Bi2O10Se3 (space group C2/c) by DFT-HSE06 → calculated electronic band gap 4.99 eV
Ba(OH)2·3H2O (space group Pnma) by r2SCAN+rVV10 → bulk modulus B 38 GPa
Nb4MoS10 (space group R3m) by r2SCAN+rVV10 → modulus of rigidity (G) 30.0 GPa, elastic modulus (E) 75.8 GPa, negative ratio of transverse to axial strain 0.26, crystallographic density Dx 4.51 g cm⁻³, bulk modulus B 39.0 GPa, A^U 5.0
C20H24CdCl2N4O10 (space group P-1) by r2SCAN+SOC → r2SCAN-calculated gap including spin-orbit effects 2.06 eV
C12H8Ag3N3O7 (space group P-1) by r2SCAN+rVV10 → B/G 2.56, longitudinal sound velocity 3.72 km/s, speed of sound (transverse waves) 1.89 km/s, Debye sound velocity vD 2.11 km/s, θ_Debye 284 K, κL,min 0.85 W m⁻¹ K⁻¹
Al4CuPtSc2 (space group Amm2) by DFT-r2SCAN (remark: metallic, and in good metals electrons carry most of the heat) → electronic thermal conductivity κe at 300 K estimated using the Wiedemann-Franz law 31 W m⁻¹ K⁻¹, B/G 1.61, longitudinal sound velocity 6.11 km/s, speed of sound (transverse waves) 3.56 km/s, Debye sound velocity vD 3.95 km/s, θ_Debye 460 K, κL,min 1.1 W m⁻¹ K⁻¹
SrAu2Al (space group Pnma) by DFT-r2SCAN → DOS(EF) 0.39 per eV per atom
B4Ir4Mg (space group P4_2/n) by DFT-r2SCAN → distance between nearest boron atoms 1.83 Å, minimum Ir–B interatomic distance 2.10 Å, minimum Mg–B interatomic distance 2.52 Å
F2INaO2 (space group Cmcm) by DFT-r2SCAN → sodium electric field gradient (Vzz) -0.94 ×10²¹ V/m², Na-site field-gradient asymmetry parameter 0.70, magnitude of CQ(Na) 2.37 MHz, highest ν_NQR(Na) 1.28 MHz, iodine electric field gradient (Vzz) -71.0 ×10²¹ V/m², I-site field-gradient asymmetry parameter 0.83
AuGa4La5 (space group P4/mmm) by DFT-r2SCAN → modulus of rigidity (G) 25.3 GPa, elastic modulus (E) 66.2 GPa, negative ratio of transverse to axial strain 0.31, crystallographic density Dx 7.25 g cm⁻³, bulk modulus B 58.3 GPa, A^U 0.69
C17H23Cl2N3O2Zn (space group P1) by r2SCAN+rVV10 → electron effective mass along a 2.7 m_e, me* at 14° from b 13 m_e
LuRbTe2 (space group P6_3/mmc) by r2SCAN+rVV10 → minimum Lu–Te interatomic distance 3.04 Å, minimum Rb–Te interatomic distance 3.60 Å
B4CeO12V3 (space group R32) by r2SCAN+U → minimum B–O interatomic distance 1.37 Å, minimum V–O interatomic distance 1.98 Å, minimum Ce–O interatomic distance 2.43 Å
Mg3N4W (space group Pmn2_1) by DFT-r2SCAN → calculated V(∂Eg^dir/∂V) -2.34 eV, bulk modulus B 128 GPa
CrMo4V4 (space group I4/mmm) by DFT-r2SCAN → unscreened Drude plasma energy 6.12 eV, smallest principal Drude plasma energy ħω_p 5.62 eV, lowest plasmon energy 11.11 eV, −Re(ε)/Im(ε) at a wavelength of 633 nm 0.01, solar absorptance at zero transmittance 34 %, fraction of daylight transmitted by a 10-nm-thick film 14 %
TiAu2Zn3 (space group C2/m) by DFT-r2SCAN → volume per atom 16.1 Å³ per atom